| Formula | Symmetry | Functional | Calculated band gap Eg [eV] |
|---|---|---|---|
| Ba8Ca8La8Bi7NbO48 | C2/m | r2SCANh | 3.6 |